Relaxed structures from a DFT study of the reaction O-H* + O-Zr(NEt2)3* → (O)2Zr(NEt2)2* + HNEt2 (later ligand exchange; following O-H* + Zr(NEt2)4 → O-Zr(NEt2)3* + HNEt2; the grafted Zr is bonded to two O of the surface) on hydroxylated monoclinic ZrO2(-111), with 4.5 bridging OH per nm²

They can include metastable forms, forms that only their symmetry keeps from distorting, and reference structures, such as a clean host or a free molecule. Many lattices were held, and may come from another functional. Learned potentials proposed many of the starting structures, and made any amorphous part.

A slab (12 C, 41 H, 3 N, 78 O and 37 Zr atoms), relaxed in r2SCAN+rVV10 with the first 45 atoms held:
171
Lattice="11.9703 0 0 -4.9808 11.1149 0 0 0 30" pbc="T T F"
H 0.136 2.003 6.001
H 6.455 5.707 6.001
H 0.808 9.414 6
H 7.439 2.711 6.131
H 1.79 6.416 6.131
H -3.862 10.115 6.135
O -0.314 2.757 6.399
O 6.005 6.461 6.4
O 0.357 10.167 6.4
O 7.946 3.331 6.665
O 2.297 7.037 6.664
O -3.355 10.739 6.665
O 10.665 0.424 7.316
O 5.014 4.129 7.315
O -0.636 7.834 7.316
O 4.149 0.677 7.63
O 8.146 0.699 7.563
Zr 9.684 2.355 7.648
O -1.501 4.382 7.631
O 2.496 4.404 7.561
Zr 4.033 6.059 7.648
O -3.155 8.109 7.562
O 4.819 8.087 7.63
Zr -1.617 9.764 7.648
Zr 3.741 2.632 8.046
Zr -1.91 6.337 8.046
Zr 4.411 10.042 8.046
Zr 6.226 0.108 8.101
Zr 0.575 3.813 8.1
Zr 6.894 7.518 8.101
O 1.751 2.014 8.175
O 8.07 5.719 8.178
O 2.42 9.424 8.178
Zr 0.501 0.4 8.405
Zr 6.821 4.106 8.405
Zr 1.17 7.811 8.405
O 5.89 2.14 8.743
O 0.24 5.845 8.743
O 6.559 9.55 8.743
O -0.659 2.231 9.026
O 5.661 5.936 9.027
O 0.01 9.641 9.027
O 8.57 3.07 9.241
O 2.919 6.775 9.241
O -2.731 10.48 9.241
O 3.787 2.989 9.991
O -1.849 6.722 10.002
O 4.461 10.416 9.978
O 6.67 0.196 10.308
O 1.031 3.894 10.339
O 7.359 7.592 10.317
O 0.248 0.312 10.543
O 6.566 4.024 10.544
O 0.913 7.726 10.548
Zr 5.555 2.029 10.838
Zr 6.238 9.434 10.84
Zr -0.111 5.754 10.893
O -1.404 4.17 11.03
O 4.921 7.878 11.042
O 4.246 0.459 11.079
Zr -0.283 2.332 11.163
Zr 6.047 6.045 11.164
Zr 2.971 7.256 11.249
Zr 0.398 9.746 11.176
Zr 8.618 3.559 11.255
Zr -2.682 10.936 11.286
O 9.73 1.741 11.387
O 4.077 5.428 11.388
O -1.547 9.137 11.437
Zr 8.426 0.169 11.563
Zr 2.768 3.863 11.589
Zr -2.839 7.554 11.619
O 1.783 1.832 11.912
O 8.115 5.587 11.899
O 2.454 9.288 11.865
O 7.291 1.994 12.101
O 1.654 5.708 12.128
O -3.999 9.384 12.088
O 4.554 2.915 12.429
O 5.222 10.381 12.397
O -1.084 6.609 12.51
O -0.247 2.769 13.198
O 6.068 6.429 13.181
O 0.446 10.189 13.225
O 8.966 3.63 13.386
O 3.318 7.368 13.391
O -2.371 10.993 13.543
O 8.09 0.043 13.668
O 2.418 3.738 13.681
O -3.14 7.474 13.744
Zr 1.494 1.742 14.034
Zr 7.817 5.477 14.021
Zr 2.194 9.174 14.008
Zr 7.789 2.085 14.304
O 6.589 3.883 14.343
Zr 2.101 5.782 14.312
Zr 4.587 3.273 14.361
O 0.92 7.586 14.356
O 6.321 8.824 14.449
Zr -3.664 9.416 14.369
Zr 5.216 10.65 14.353
O 0.251 0.135 14.481
Zr -1.057 6.963 14.58
O 5.84 1.497 14.809
O 9.82 1.518 14.785
Zr -1.364 3.516 14.785
O 0.182 5.179 14.83
O 4.165 5.201 14.772
Zr 4.948 7.247 14.765
Zr -0.568 11.05 14.831
O 3.313 1.761 15.07
O -2.344 5.401 15.06
O -1.482 9.076 15.133
O 3.949 9.195 15.163
O 6.747 6.407 15.747
O 1.181 9.996 15.745
O 0.401 2.572 15.753
O 8.624 3.099 16.049
O 3.07 6.834 16.027
H 7.247 7.163 16.111
H 0.922 3.193 16.274
H 1.748 10.536 16.303
H 8.145 3.852 16.417
H 2.656 7.62 16.401
O -3.779 8.979 16.38
H 1.911 0.709 16.868
H -0.538 4.525 16.945
H 0.711 8.119 17.026
H 6.339 1.176 17.104
N -1.086 7.074 17.1
N -1.149 11.032 17.225
H 3.395 2.733 17.335
H 0.915 6.398 17.264
Zr -2.089 9.008 17.279
H 9.207 5.871 17.37
C 0.3 7.256 17.571
C 2.653 0.711 17.673
C -1.054 4.682 17.895
C -1.791 6.014 17.852
C 5.942 1.08 18.116
C 2.888 2.153 18.109
H 10.232 3.852 18.083
H 0.492 10.113 18.163
C -0.061 11.061 18.227
H 1.917 2.616 18.315
H 5.508 2.049 18.367
H 7.705 7.616 18.374
H 2.17 0.199 18.526
H -0.273 4.659 18.661
H 6.774 0.898 18.804
H 6.651 9.838 18.778
H -1.993 6.348 18.88
H 3.47 2.211 19.031
C 0.492 7.467 19.073
H -0.495 11.095 19.236
H 1.546 7.678 19.277
C 7.874 8.143 19.32
N -2.803 8.83 19.252
H -0.1 8.301 19.461
H 5.748 8.516 19.542
H 0.213 6.583 19.65
C 6.689 9.074 19.56
H 7.891 7.353 20.087
H -1.405 9.848 20.401
C -2.375 9.357 20.537
H 6.757 9.576 20.529
H -3.055 10.155 20.886
H -1.591 7.493 21.331
C -2.228 8.322 21.652
H -3.192 7.909 21.958
H -1.775 8.782 22.535

A slab (12 C, 41 H, 3 N, 78 O and 37 Zr atoms), relaxed in r2SCAN+rVV10 with the first 45 atoms held:
171
Lattice="11.9703 0 0 -4.9808 11.1149 0 0 0 30" pbc="T T F"
H 0.136 2.003 6.001
H 6.455 5.707 6.001
H 0.808 9.414 6
H 7.439 2.711 6.131
H 1.79 6.416 6.131
H -3.862 10.115 6.135
O -0.314 2.757 6.399
O 6.005 6.461 6.4
O 0.357 10.167 6.4
O 7.946 3.331 6.665
O 2.297 7.037 6.664
O -3.355 10.739 6.665
O 10.665 0.424 7.316
O 5.014 4.129 7.315
O -0.636 7.834 7.316
O 4.149 0.677 7.63
O 8.146 0.699 7.563
Zr 9.684 2.355 7.648
O -1.501 4.382 7.631
O 2.496 4.404 7.561
Zr 4.033 6.059 7.648
O -3.155 8.109 7.562
O 4.819 8.087 7.63
Zr -1.617 9.764 7.648
Zr 3.741 2.632 8.046
Zr -1.91 6.337 8.046
Zr 4.411 10.042 8.046
Zr 6.226 0.108 8.101
Zr 0.575 3.813 8.1
Zr 6.894 7.518 8.101
O 1.751 2.014 8.175
O 8.07 5.719 8.178
O 2.42 9.424 8.178
Zr 0.501 0.4 8.405
Zr 6.821 4.106 8.405
Zr 1.17 7.811 8.405
O 5.89 2.14 8.743
O 0.24 5.845 8.743
O 6.559 9.55 8.743
O -0.659 2.231 9.026
O 5.661 5.936 9.027
O 0.01 9.641 9.027
O 8.57 3.07 9.241
O 2.919 6.775 9.241
O -2.731 10.48 9.241
O 3.79 3.023 9.982
O -1.849 6.725 10.008
O 4.467 10.428 9.983
O 6.675 0.187 10.283
O 1.025 3.897 10.33
O 7.363 7.592 10.323
O 0.25 0.312 10.54
O 6.569 4.032 10.549
O 0.915 7.72 10.541
Zr 5.553 2.025 10.837
Zr -0.114 5.746 10.886
Zr 6.234 9.441 10.853
O 4.238 0.461 11.025
O -1.408 4.169 11.046
O 4.919 7.886 11.033
Zr -0.28 2.324 11.14
Zr 0.421 9.729 11.104
Zr 6.049 6.05 11.173
Zr 8.607 3.545 11.276
Zr 2.971 7.282 11.273
Zr -2.677 10.936 11.282
O 9.741 1.742 11.405
O 4.083 5.439 11.423
O -1.534 9.131 11.445
Zr 8.418 0.164 11.578
Zr 2.769 3.871 11.579
Zr -2.845 7.564 11.629
O 1.787 1.838 11.904
O 8.122 5.587 11.927
O 2.461 9.301 11.878
O 7.281 1.981 12.064
O 1.649 5.711 12.127
O -4.003 9.378 12.1
O 4.51 2.887 12.424
O 5.237 10.398 12.43
O -1.089 6.596 12.522
O 0.496 10.292 13.085
O -0.207 2.797 13.178
O 6.085 6.506 13.182
O 8.95 3.592 13.435
O 3.316 7.386 13.413
O -2.372 10.984 13.495
O 8.136 0.098 13.698
O 2.431 3.746 13.697
O -3.102 7.51 13.783
Zr 1.55 1.732 14.042
Zr 7.803 5.482 14.04
Zr 2.152 9.267 14.132
O 6.538 3.932 14.238
Zr 2.123 5.82 14.306
O 0.89 7.606 14.332
Zr 7.753 2.107 14.385
Zr 4.545 3.292 14.354
Zr -3.662 9.442 14.417
Zr 5.216 10.711 14.391
O 0.265 0.17 14.504
O 6.332 8.877 14.506
Zr -1.056 6.946 14.555
Zr -0.462 11.032 14.622
O 5.777 1.567 14.698
Zr -1.263 3.521 14.712
O 0.195 5.208 14.845
O 4.156 5.239 14.802
Zr 4.944 7.291 14.763
O 9.827 1.617 14.956
O -2.329 5.356 15.029
O 3.304 1.724 15.144
O 3.971 9.23 15.181
O -1.488 9.181 15.252
O 1.073 10.108 15.605
O 0.469 2.594 15.742
O 6.734 6.416 15.754
O 3.016 6.876 16.046
H 1.002 3.218 16.244
H 7.232 7.154 16.152
O 7.99 2.873 16.277
H 2.595 7.657 16.425
O -3.753 8.978 16.437
H 7.329 3.514 16.562
H -0.551 4.493 17.013
H 0.22 10.487 17.122
H 5.434 1.911 17.186
H 0.741 6.28 17.164
N -1.285 6.916 17.205
H 3.17 0.75 17.252
H 9.818 3.697 17.269
H 8.926 5.812 17.302
Zr -2.064 8.892 17.339
H 0.508 7.98 17.416
C -1.429 4.424 17.661
C 0.101 6.991 17.705
C -2.07 5.812 17.797
H 2.35 9.941 17.862
H 0.564 0.18 17.957
H 4.143 2.816 18.009
N -0.379 10.502 17.976
C 3.886 0.684 18.084
C 4.771 1.921 18.057
H 7.156 0.502 18.358
H 6.945 8.962 18.467
H -1.073 4.021 18.613
C 2.037 10.585 18.689
H -2.26 6.023 18.858
H 3.291 0.644 19.002
H 5.392 1.997 18.954
C -4.718 11.022 18.973
H 11.172 0.158 19.081
C 0.598 10.294 19.09
C 0.29 6.765 19.203
N -3.057 9.164 19.168
C 7.491 9.534 19.221
H 0.529 9.26 19.435
H 0.095 5.726 19.473
H 1.322 6.991 19.484
H 2.701 10.402 19.539
H 0.826 0.527 19.68
H -0.377 7.388 19.807
H 0.287 10.922 19.93
H 7.07 9.258 20.198
H -1.352 9.286 20.377
C -2.441 9.251 20.484
H -2.462 7.138 20.976
H -2.718 10.198 20.982
C -2.791 8.086 21.412
H 8.103 8.016 21.58
H -2.307 8.205 22.386

A slab (8 C, 30 H, 2 N, 78 O and 37 Zr atoms), relaxed in r2SCAN+rVV10 with the first 45 atoms held:
155
Lattice="11.9703 0 0 -4.9808 11.1149 0 0 0 30" pbc="T T F"
H 0.136 2.003 6.001
H 6.455 5.707 6.001
H 0.808 9.414 6
H 7.439 2.711 6.131
H 1.79 6.416 6.131
H -3.862 10.115 6.135
O -0.314 2.757 6.399
O 6.005 6.461 6.4
O 0.357 10.167 6.4
O 7.946 3.331 6.665
O 2.297 7.037 6.664
O -3.355 10.739 6.665
O 10.665 0.424 7.316
O 5.014 4.129 7.315
O -0.636 7.834 7.316
O 4.149 0.677 7.63
O 8.146 0.699 7.563
Zr 9.684 2.355 7.648
O -1.501 4.382 7.631
O 2.496 4.404 7.561
Zr 4.033 6.059 7.648
O -3.155 8.109 7.562
O 4.819 8.087 7.63
Zr -1.617 9.764 7.648
Zr 3.741 2.632 8.046
Zr -1.91 6.337 8.046
Zr 4.411 10.042 8.046
Zr 6.226 0.108 8.101
Zr 0.575 3.813 8.1
Zr 6.894 7.518 8.101
O 1.751 2.014 8.175
O 8.07 5.719 8.178
O 2.42 9.424 8.178
Zr 0.501 0.4 8.405
Zr 6.821 4.106 8.405
Zr 1.17 7.811 8.405
O 5.89 2.14 8.743
O 0.24 5.845 8.743
O 6.559 9.55 8.743
O -0.659 2.231 9.026
O 5.661 5.936 9.027
O 0.01 9.641 9.027
O 8.57 3.07 9.241
O 2.919 6.775 9.241
O -2.731 10.48 9.241
O 3.781 2.972 9.996
O -1.851 6.725 10.004
O 4.467 10.427 9.977
O 6.665 0.192 10.316
O 1.029 3.904 10.338
O 7.358 7.588 10.315
O 0.24 0.317 10.543
O 6.562 4.019 10.544
O 0.911 7.726 10.544
Zr 5.553 2.031 10.845
Zr 6.237 9.431 10.84
Zr -0.115 5.76 10.893
O -1.406 4.176 11.034
O 4.925 7.867 11.032
O 4.254 0.452 11.128
Zr -0.28 2.343 11.169
Zr 6.052 6.042 11.167
Zr 2.981 7.223 11.221
Zr 0.391 9.743 11.174
Zr 8.615 3.562 11.258
Zr -2.703 10.946 11.289
O 9.737 1.739 11.396
O 4.081 5.411 11.372
O -1.547 9.15 11.445
Zr 8.437 0.181 11.558
Zr 2.762 3.856 11.598
Zr -2.849 7.563 11.628
O 2.488 9.262 11.817
O 1.763 1.851 11.909
O 8.113 5.581 11.887
O 7.297 1.997 12.098
O 1.653 5.717 12.135
O -4.002 9.388 12.066
O 4.541 2.903 12.44
O 5.201 10.338 12.413
O -1.071 6.639 12.511
O -0.26 2.799 13.209
O 6.065 6.428 13.188
O 0.539 10.132 13.266
O 8.957 3.642 13.389
O 3.342 7.347 13.37
O -2.424 11.043 13.515
O 8.08 0.021 13.66
O 2.411 3.746 13.679
O -3.217 7.448 13.725
Zr 2.289 9.115 13.885
Zr 7.823 5.471 14.019
Zr 1.456 1.769 14.057
Zr 7.77 2.085 14.314
Zr 2.106 5.778 14.337
O 0.212 0.143 14.394
Zr 4.573 3.262 14.379
O 6.578 3.871 14.354
Zr -3.663 9.422 14.4
Zr 5.209 10.657 14.369
O 0.982 7.651 14.482
Zr -1.053 6.987 14.57
O 6.313 8.821 14.574
O 5.832 1.46 14.735
Zr -0.642 11.094 14.7
O 9.798 1.518 14.768
Zr -1.379 3.538 14.802
O 0.193 5.2 14.819
O 4.17 5.19 14.752
Zr 4.963 7.227 14.79
O -1.519 9.017 14.876
O 3.262 1.793 15.12
O -2.34 5.428 15.072
O 3.897 9.18 15.166
O 0.342 2.569 15.76
O 6.737 6.353 15.767
O 8.643 3.122 16.036
O 3.128 6.796 16.043
H 7.237 7.056 16.211
H 8.17 3.869 16.424
H 2.716 7.579 16.426
O -3.598 9.328 16.405
H 0.837 2.988 16.469
O -0.476 10.637 16.601
H -0.613 4.635 16.969
N -1.004 7.209 17.092
H 0.846 8.169 17.1
Zr -1.795 9.265 17.164
H 0.963 6.43 17.268
H 9.206 6.127 17.373
C 0.384 7.303 17.599
C -1.137 4.827 17.911
C -1.783 6.21 17.851
H 10.094 4.044 18.087
H 7.265 9.168 18.6
H 3.492 1.379 18.669
H -0.378 4.756 18.694
H -1.959 6.558 18.881
C 0.556 7.46 19.109
N -2.075 9.83 19.149
H -0.092 10.518 19.143
H 1.602 7.69 19.332
H 8.074 7.769 19.325
H -0.067 8.263 19.51
C 7.684 8.773 19.528
H 0.3 6.546 19.648
C 3.647 1.047 19.7
C -1.017 10.668 19.715
H 4.475 1.622 20.125
C -3.194 9.684 20.064
H 2.749 1.275 20.28
H 6.879 8.673 20.26
H -3.641 10.664 20.296
H -0.798 10.341 20.747
H -2.826 9.287 21.027

A slab (8 C, 30 H, 2 N, 78 O and 37 Zr atoms), relaxed in r2SCAN+rVV10 with the first 45 atoms held:
155
Lattice="11.9703 0 0 -4.9808 11.1149 0 0 0 30" pbc="T T F"
H 0.136 2.003 6.001
H 6.455 5.707 6.001
H 0.808 9.414 6
H 7.439 2.711 6.131
H 1.79 6.416 6.131
H -3.862 10.115 6.135
O -0.314 2.757 6.399
O 6.005 6.461 6.4
O 0.357 10.167 6.4
O 7.946 3.331 6.665
O 2.297 7.037 6.664
O -3.355 10.739 6.665
O 10.665 0.424 7.316
O 5.014 4.129 7.315
O -0.636 7.834 7.316
O 4.149 0.677 7.63
O 8.146 0.699 7.563
Zr 9.684 2.355 7.648
O -1.501 4.382 7.631
O 2.496 4.404 7.561
Zr 4.033 6.059 7.648
O -3.155 8.109 7.562
O 4.819 8.087 7.63
Zr -1.617 9.764 7.648
Zr 3.741 2.632 8.046
Zr -1.91 6.337 8.046
Zr 4.411 10.042 8.046
Zr 6.226 0.108 8.101
Zr 0.575 3.813 8.1
Zr 6.894 7.518 8.101
O 1.751 2.014 8.175
O 8.07 5.719 8.178
O 2.42 9.424 8.178
Zr 0.501 0.4 8.405
Zr 6.821 4.106 8.405
Zr 1.17 7.811 8.405
O 5.89 2.14 8.743
O 0.24 5.845 8.743
O 6.559 9.55 8.743
O -0.659 2.231 9.026
O 5.661 5.936 9.027
O 0.01 9.641 9.027
O 8.57 3.07 9.241
O 2.919 6.775 9.241
O -2.731 10.48 9.241
O 3.781 2.971 9.996
O -1.851 6.725 10.004
O 4.466 10.426 9.976
O 6.665 0.193 10.316
O 1.03 3.904 10.338
O 7.358 7.588 10.315
O 0.24 0.317 10.542
O 6.562 4.018 10.544
O 0.911 7.726 10.544
Zr 5.553 2.031 10.845
Zr 6.236 9.431 10.84
Zr -0.115 5.76 10.893
O -1.406 4.176 11.034
O 4.925 7.866 11.034
O 4.254 0.452 11.129
Zr -0.28 2.343 11.169
Zr 6.053 6.041 11.167
Zr 2.981 7.222 11.221
Zr 0.39 9.743 11.175
Zr 8.616 3.561 11.258
Zr -2.703 10.946 11.288
O 9.737 1.739 11.396
O 4.08 5.411 11.371
O -1.547 9.149 11.445
Zr 8.436 0.181 11.559
Zr 2.762 3.856 11.598
Zr -2.849 7.562 11.627
O 2.488 9.262 11.818
O 1.764 1.85 11.909
O 8.113 5.58 11.887
O 7.297 1.997 12.1
O 1.653 5.716 12.135
O -4.002 9.388 12.064
O 4.543 2.903 12.44
O 5.201 10.339 12.412
O -1.071 6.637 12.511
O -0.259 2.799 13.208
O 6.065 6.423 13.188
O 0.537 10.132 13.27
O 8.956 3.642 13.391
O 3.342 7.346 13.37
O -2.422 11.043 13.516
O 8.08 0.021 13.66
O 2.411 3.745 13.679
O -3.217 7.446 13.724
Zr 2.288 9.115 13.885
Zr 7.823 5.47 14.02
Zr 1.456 1.768 14.057
Zr 7.772 2.085 14.318
Zr 2.106 5.777 14.337
O 0.211 0.143 14.394
Zr 4.575 3.26 14.38
O 6.58 3.869 14.363
Zr -3.664 9.422 14.398
Zr 5.208 10.655 14.368
O 0.983 7.649 14.48
Zr -1.053 6.985 14.57
O 6.311 8.819 14.564
O 5.833 1.457 14.739
Zr -0.645 11.092 14.706
O 9.8 1.518 14.766
Zr -1.378 3.538 14.802
O 0.194 5.198 14.82
O 4.17 5.188 14.752
Zr 4.963 7.226 14.789
O -1.52 9.016 14.877
O 3.262 1.793 15.119
O -2.34 5.427 15.076
O 3.896 9.18 15.166
O 0.343 2.569 15.763
O 6.74 6.359 15.766
O 8.653 3.121 16.039
O 3.131 6.796 16.043
H 7.241 7.071 16.194
H 8.182 3.868 16.429
H 2.722 7.58 16.425
O -3.61 9.325 16.399
H 0.847 3.005 16.456
O -0.495 10.641 16.613
H -0.606 4.623 16.994
H 0.858 8.164 17.042
N -0.995 7.213 17.085
Zr -1.802 9.264 17.165
H 0.969 6.433 17.28
H -2.74 6.112 17.382
C 0.397 7.323 17.579
C -1.1 4.844 17.945
C -1.761 6.217 17.861
H 10.142 4.062 18.169
H -0.316 4.804 18.706
H 7.099 10.369 18.713
H 8.261 8.193 18.823
H -1.944 6.578 18.885
H 4.157 0.897 19.004
C 0.583 7.545 19.079
N -2.239 9.653 19.156
H 1.641 7.728 19.287
H 0.308 10.705 19.322
H 0.007 8.401 19.44
C -3.468 8.973 19.562
H 0.278 6.675 19.664
C 7.288 9.89 19.677
C 4.484 0.185 19.765
H 6.399 9.32 19.964
C -1.652 10.43 20.229
H -4.531 10.669 20.428
H -3.302 8.436 20.512
H 4.901 0.741 20.609
H -2.41 11.078 20.697
H -1.306 9.752 21.033

A slab (8 C, 30 H, 2 N, 78 O and 37 Zr atoms), relaxed in r2SCAN+rVV10 with the first 45 atoms held:
155
Lattice="11.9703 0 0 -4.9808 11.1149 0 0 0 30" pbc="T T F"
H 0.136 2.003 6.001
H 6.455 5.707 6.001
H 0.808 9.414 6
H 7.439 2.711 6.131
H 1.79 6.416 6.131
H -3.862 10.115 6.135
O -0.314 2.757 6.399
O 6.005 6.461 6.4
O 0.357 10.167 6.4
O 7.946 3.331 6.665
O 2.297 7.037 6.664
O -3.355 10.739 6.665
O 10.665 0.424 7.316
O 5.014 4.129 7.315
O -0.636 7.834 7.316
O 4.149 0.677 7.63
O 8.146 0.699 7.563
Zr 9.684 2.355 7.648
O -1.501 4.382 7.631
O 2.496 4.404 7.561
Zr 4.033 6.059 7.648
O -3.155 8.109 7.562
O 4.819 8.087 7.63
Zr -1.617 9.764 7.648
Zr 3.741 2.632 8.046
Zr -1.91 6.337 8.046
Zr 4.411 10.042 8.046
Zr 6.226 0.108 8.101
Zr 0.575 3.813 8.1
Zr 6.894 7.518 8.101
O 1.751 2.014 8.175
O 8.07 5.719 8.178
O 2.42 9.424 8.178
Zr 0.501 0.4 8.405
Zr 6.821 4.106 8.405
Zr 1.17 7.811 8.405
O 5.89 2.14 8.743
O 0.24 5.845 8.743
O 6.559 9.55 8.743
O -0.659 2.231 9.026
O 5.661 5.936 9.027
O 0.01 9.641 9.027
O 8.57 3.07 9.241
O 2.919 6.775 9.241
O -2.731 10.48 9.241
O 3.781 2.97 9.996
O -1.85 6.725 10.003
O 4.466 10.426 9.977
O 6.665 0.193 10.316
O 1.03 3.903 10.338
O 7.358 7.588 10.315
O 0.241 0.317 10.543
O 6.561 4.018 10.544
O 0.911 7.726 10.544
Zr 5.553 2.031 10.846
Zr 6.236 9.431 10.84
Zr -0.115 5.759 10.893
O -1.406 4.176 11.033
O 4.925 7.867 11.035
O 4.254 0.452 11.128
Zr -0.28 2.342 11.168
Zr 6.052 6.041 11.166
Zr 2.981 7.222 11.221
Zr 0.39 9.744 11.176
Zr 8.615 3.562 11.258
Zr -2.702 10.946 11.29
O 9.737 1.74 11.394
O 4.08 5.411 11.37
O -1.547 9.149 11.446
Zr 8.437 0.183 11.559
Zr 2.762 3.855 11.599
Zr -2.848 7.562 11.626
O 2.488 9.262 11.818
O 1.764 1.849 11.911
O 8.113 5.581 11.886
O 7.296 1.997 12.101
O 1.653 5.715 12.136
O -4.002 9.388 12.065
O 4.543 2.904 12.441
O 5.203 10.343 12.412
O -1.071 6.635 12.511
O -0.259 2.797 13.206
O 6.065 6.42 13.187
O 0.538 10.135 13.27
O 8.955 3.643 13.389
O 3.343 7.346 13.369
O -2.424 11.044 13.518
O 8.08 0.021 13.661
O 2.409 3.745 13.681
O -3.215 7.445 13.723
Zr 2.288 9.116 13.883
Zr 7.823 5.47 14.02
Zr 1.454 1.767 14.06
Zr 7.772 2.085 14.318
Zr 2.106 5.777 14.337
O 0.212 0.143 14.41
Zr 4.575 3.259 14.381
O 6.581 3.869 14.367
Zr -3.665 9.42 14.395
Zr 5.208 10.655 14.369
O 0.981 7.648 14.471
Zr -1.053 6.984 14.57
O 6.309 8.819 14.551
O 5.834 1.457 14.741
O 4.17 5.188 14.748
Zr -0.644 11.093 14.712
O 9.801 1.519 14.761
Zr -1.379 3.539 14.8
O 0.193 5.198 14.829
Zr 4.963 7.226 14.786
O -1.517 9.022 14.874
O 3.262 1.792 15.12
O -2.34 5.427 15.076
O 3.896 9.18 15.166
O 0.341 2.576 15.768
O 6.742 6.366 15.763
O 8.66 3.121 16.038
O 3.135 6.794 16.042
H 7.243 7.081 16.186
H 0.854 3.059 16.424
H 8.193 3.868 16.434
H 2.732 7.578 16.43
O -3.615 9.283 16.395
O -0.494 10.643 16.625
H 0.901 8.061 16.939
H -0.711 4.574 17.095
N -0.989 7.217 17.072
Zr -1.804 9.256 17.156
H 0.931 6.355 17.331
H -2.761 6.16 17.366
C 0.407 7.295 17.551
C -1.795 6.269 17.871
C -1.167 4.89 18.039
H 10.058 4.15 18.339
H -4.719 10.877 18.621
H -0.365 4.885 18.782
H -2.005 6.681 18.872
C 0.615 7.649 19.021
H 7.996 8.532 18.954
N -2.271 9.717 19.121
H 1.687 7.672 19.238
H 0.2 8.63 19.268
H -0.601 10.889 19.478
C -3.589 9.325 19.61
C -4.607 10.463 19.627
H 0.153 6.922 19.692
H 6.387 10.104 19.966
C -1.541 10.636 19.984
H 2.899 0.476 20.089
H 0.681 0.153 20.301
H -3.518 8.87 20.61
H -0.734 9.124 21.323
C -1.237 10.094 21.38
H -0.588 10.787 21.922
H -2.147 9.966 21.971

A slab (8 C, 30 H, 2 N, 78 O and 37 Zr atoms), relaxed in r2SCAN+rVV10 with the first 45 atoms held:
155
Lattice="11.9703 0 0 -4.9808 11.1149 0 0 0 30" pbc="T T F"
H 0.136 2.003 6.001
H 6.455 5.707 6.001
H 0.808 9.414 6
H 7.439 2.71 6.131
H 1.79 6.416 6.131
H -3.862 10.115 6.135
O -0.314 2.757 6.399
O 6.005 6.461 6.4
O 0.357 10.167 6.4
O 7.946 3.331 6.665
O 2.297 7.037 6.664
O -3.355 10.739 6.665
O 10.665 0.424 7.316
O 5.014 4.129 7.315
O -0.636 7.834 7.316
O 4.15 0.677 7.63
O 8.146 0.699 7.563
Zr 9.684 2.355 7.648
O -1.501 4.382 7.631
O 2.496 4.404 7.561
Zr 4.033 6.059 7.648
O -3.154 8.109 7.562
O 4.819 8.087 7.63
Zr -1.617 9.764 7.648
Zr 3.741 2.632 8.046
Zr -1.91 6.337 8.046
Zr 4.411 10.042 8.046
Zr 6.226 0.108 8.101
Zr 0.575 3.813 8.1
Zr 6.894 7.518 8.101
O 1.75 2.014 8.175
O 8.07 5.719 8.178
O 2.42 9.424 8.178
Zr 0.501 0.4 8.405
Zr 6.821 4.106 8.405
Zr 1.17 7.811 8.405
O 5.89 2.14 8.743
O 0.24 5.845 8.743
O 6.559 9.55 8.743
O -0.659 2.231 9.026
O 5.661 5.936 9.027
O 0.01 9.641 9.027
O 8.57 3.07 9.241
O 2.919 6.775 9.241
O -2.731 10.48 9.24
O 3.788 3.016 9.989
O -1.856 6.706 9.998
O 4.475 10.401 9.993
O 6.681 0.194 10.309
O 1.027 3.902 10.334
O 7.361 7.605 10.33
O 0.253 0.303 10.549
O 6.559 4.02 10.546
O 0.911 7.723 10.548
Zr 5.557 2.035 10.841
Zr 6.234 9.428 10.837
Zr -0.109 5.75 10.9
O 4.246 0.469 11.022
O 4.912 7.879 11.048
O -1.409 4.165 11.053
Zr -0.282 2.335 11.164
Zr 6.041 6.05 11.167
Zr 0.4 9.741 11.16
Zr 8.613 3.538 11.262
Zr 2.958 7.253 11.268
Zr -2.666 10.978 11.26
O 9.733 1.716 11.384
O 4.083 5.435 11.411
O -1.572 9.153 11.423
Zr 8.43 0.151 11.578
Zr 2.761 3.87 11.596
Zr -2.805 7.523 11.621
O 1.773 1.874 11.893
O 8.094 5.566 11.903
O 2.465 9.284 11.863
O 7.291 1.975 12.099
O 1.643 5.707 12.142
O -3.991 9.383 12.138
O 4.519 2.889 12.436
O -1.077 6.64 12.485
O 5.282 10.336 12.454
O -0.257 2.723 13.199
O 6.073 6.526 13.191
O 0.426 10.179 13.164
O 8.957 3.588 13.39
O 3.211 7.356 13.439
O -2.373 11.099 13.447
O 8.113 0.031 13.667
O 2.404 3.738 13.71
O -3.176 7.424 13.756
Zr 7.782 5.443 14.023
Zr 2.18 9.225 14.034
Zr 1.5 1.785 14.051
Zr -3.565 9.451 14.195
Zr 7.78 2.051 14.327
O 6.567 3.86 14.3
Zr 4.561 3.259 14.371
Zr 2.075 5.782 14.379
Zr 5.286 10.628 14.409
O 0.34 0.123 14.614
O 5.816 1.511 14.735
O 0.101 5.135 14.687
O 4.173 5.215 14.683
Zr -1.17 6.887 14.657
O 0.886 7.646 14.714
O 9.848 1.462 14.82
Zr -1.375 3.508 14.781
Zr 4.943 7.225 14.795
O 6.51 8.843 14.812
Zr -0.573 11.066 14.802
O -1.621 9.143 14.986
O 3.294 1.752 15.145
O 9.531 5.34 15.118
O 4.011 9.147 15.109
O 1.185 10.088 15.613
O 0.344 2.62 15.782
O 6.655 6.248 15.775
O 8.626 3.045 16.054
O 3.101 6.721 16.081
H 0.108 1.854 16.319
H 7.19 6.852 16.303
H 8.183 3.814 16.435
O -0.96 7.169 16.664
H 2.657 7.372 16.66
Zr 0.211 8.693 16.753
H -2.77 9.75 16.99
H 5.409 2.11 17.054
H 1.93 1.206 17.216
N -0.885 10.615 17.175
C -2.234 10.374 17.716
H 2.847 9.927 17.757
C 1.911 0.492 18.042
C 4.899 1.815 17.974
H 3.891 2.228 17.961
H 4.393 7.92 17.959
H 0.986 11.099 18.006
C 4.92 0.291 18.119
H 0.875 0.195 18.241
N 1.655 8.284 18.187
H 0.708 6.488 18.629
C 2.738 9.197 18.568
H -2.165 9.758 18.631
H 5.447 2.263 18.809
C 4.092 8.536 18.81
H 2.279 1.005 18.934
H 4.852 9.308 18.963
H 4.632 0.021 19.147
H 2.409 6.508 19.059
C 1.494 7.118 19.061
H 2.461 9.769 19.468
H 4.087 7.898 19.697
C 1.118 7.48 20.493
H 0.203 8.081 20.509
H 1.906 8.055 20.988
H 0.945 6.577 21.084
